| crystal | space group | functional | result |
|---|---|---|---|
| tetragonal oxovanadium(V) phosphate (VO(PO$_{4}$)) | P4/n | r2SCAN+rVV10 | vertical distance between the top and bottom atoms of a layer 2.15 Å; strain ε of the layer when freed from the bulk -0.2 %; layer-to-layer distance in the crystal 4.16 Å; d$_{min}$ (interlayer, atom to atom) 2.59 Å |
| PdSn4Se3 | Pm | r2SCAN+rVV10 | vertical distance between the top and bottom atoms of a layer 9.00 Å; layer-to-layer distance in the crystal 11.81 Å; d$_{min}$ (interlayer, atom to atom) 3.56 Å |
| monoclinic GaRhF$_{6}$ | C2/m | r2SCAN+rVV10 | vertical distance between the top and bottom atoms of a layer 2.49 Å; layer-to-layer distance in the crystal 4.10 Å; d$_{min}$ (interlayer, atom to atom) 2.86 Å |
| monoclinic AgPtCl$_{6}$ | C2/c | r2SCAN+rVV10 | vertical distance between the top and bottom atoms of a layer 2.96 Å; layer-to-layer distance in the crystal 5.56 Å; d$_{min}$ (interlayer, atom to atom) 3.37 Å |
| monoclinic SbAsP$_{2}$ | Cm | r2SCAN+rVV10 | vertical distance between the top and bottom atoms of a layer 2.56 Å; layer-to-layer distance in the crystal 5.61 Å; d$_{min}$ (interlayer, atom to atom) 3.65 Å |
| rhombohedral HfHSeI | R3m | r2SCAN+rVV10 | vertical distance between the top and bottom atoms of a layer 3.79 Å; strain ε of the layer when freed from the bulk 0.0 %; layer-to-layer distance in the crystal 7.07 Å; d$_{min}$ (interlayer, atom to atom) 3.91 Å |
| AlVTe2O8 | P21/c | r2SCAN+rVV10 | vertical distance between the top and bottom atoms of a layer 6.41 Å; layer-to-layer distance in the crystal 7.21 Å; d$_{min}$ (interlayer, atom to atom) 2.70 Å |
| trigonal Nb$_{2}$CTeSe | P3m1 | r2SCAN+rVV10 | vertical distance between the top and bottom atoms of a layer 6.10 Å; strain ε of the layer when freed from the bulk 0.0 %; layer-to-layer distance in the crystal 9.43 Å; d$_{min}$ (interlayer, atom to atom) 3.85 Å |
| trigonal ZnS$_{2}$O$_{6}$F$_{2}$ | P$\bar{3}$ | r2SCAN+rVV10 | vertical distance between the top and bottom atoms of a layer 6.23 Å; strain ε of the layer when freed from the bulk -0.4 %; layer-to-layer distance in the crystal 6.68 Å; d$_{min}$ (interlayer, atom to atom) 2.89 Å |
| monoclinic CaMgCl$_{4}$ | P2/m | r2SCAN+rVV10 | vertical distance between the top and bottom atoms of a layer 2.83 Å; strain ε of the layer when freed from the bulk 0.0 %; layer-to-layer distance in the crystal 5.81 Å; d$_{min}$ (interlayer, atom to atom) 3.64 Å |
| trigonal hafnium molybdate (HfMo$_{2}$O$_{8}$) | P$\bar{3}$1c | r2SCAN+rVV10 | vertical distance between the top and bottom atoms of a layer 6.89 Å; strain ε of the layer when freed from the bulk -1.7 %; layer-to-layer distance in the crystal 5.70 Å; d$_{min}$ (interlayer, atom to atom) 2.87 Å |
| monoclinic VOBrCl | C2 | r2SCAN+U+rVV10 | vertical distance between the top and bottom atoms of a layer 3.52 Å; layer-to-layer distance in the crystal 6.13 Å; d$_{min}$ (interlayer, atom to atom) 3.71 Å |
| trigonal Mg$_{2}$CdBr$_{6}$ | P$\bar{3}$1m | r2SCAN+rVV10 | vertical distance between the top and bottom atoms of a layer 3.05 Å; strain ε of the layer when freed from the bulk 0.0 %; layer-to-layer distance in the crystal 6.28 Å; d$_{min}$ (interlayer, atom to atom) 3.85 Å |
| CoF3 | C2/m | r2SCAN+U+rVV10 | vertical distance between the top and bottom atoms of a layer 2.08 Å; layer-to-layer distance in the crystal 4.37 Å; d$_{min}$ (interlayer, atom to atom) 2.80 Å |
| rhombohedral CaYNi$_{2}$ | R3m | r2SCAN+rVV10 | vertical distance between the top and bottom atoms of a layer 3.48 Å; strain ε of the layer when freed from the bulk 1.4 %; layer-to-layer distance in the crystal 7.02 Å; d$_{min}$ (interlayer, atom to atom) 4.06 Å |
| monoclinic ZrSe$_{2}$S | P2$_{1}$/m | r2SCAN+rVV10 | vertical distance between the top and bottom atoms of a layer 6.44 Å; strain ε of the layer when freed from the bulk 0.0 %; layer-to-layer distance in the crystal 9.44 Å; d$_{min}$ (interlayer, atom to atom) 3.77 Å |